Computed values

Sr2CuP2O8 (C2/m) by HSE06 -> high-frequency dielectric constant 2.65, refractive index 1.63, optical anisotropy Δn 0.077, below-gap reflectance 0.057, optical polarizability 15.7 Å³ per formula unit
UCa3O6 (R-3) by HSE06 -> high-frequency dielectric constant 3.37, refractive index 1.84, optical anisotropy Δn 0.029, below-gap reflectance 0.087, optical polarizability 16.1 Å³ per formula unit
Ni2CaF6 (P-31m) by r²SCAN+U and HSE06 -> high-frequency dielectric constant 2.21, ionic dielectric constant 3.34, refractive index 1.49, optical anisotropy Δn 0.036, below-gap reflectance 0.038, optical polarizability 7.83 Å³ per formula unit
NiAg2F4 (Pbam) by HSE06 -> high-frequency dielectric constant 3.00, refractive index 1.73, optical anisotropy Δn 0.015, below-gap reflectance 0.072, optical polarizability 8.62 Å³ per formula unit
NiGeIrO6 (P-31c) by r²SCAN+U and HSE06 -> high-frequency dielectric constant 8.64, ionic dielectric constant 10.3, refractive index 2.94, optical anisotropy Δn 0.437, below-gap reflectance 0.242, optical polarizability 15.9 Å³ per formula unit
AlAg2BO4 (I-4) by HSE06 -> high-frequency dielectric constant 3.85, refractive index 1.96, optical anisotropy Δn 0.015, below-gap reflectance 0.106, optical polarizability 10.1 Å³ per formula unit
Sr5Se7 (P-1) by r²SCAN and r²SCAN+rVV10 -> high-frequency dielectric constant 5.20, ionic dielectric constant 6.64, refractive index 2.28, optical anisotropy Δn 0.441, below-gap reflectance 0.152, optical polarizability 52.5 Å³ per formula unit
AlScCa2S5 (Cmc2_1) by HSE06 -> high-frequency dielectric constant 5.22, refractive index 2.28, optical anisotropy Δn 0.056, below-gap reflectance 0.153, optical polarizability 26.5 Å³ per formula unit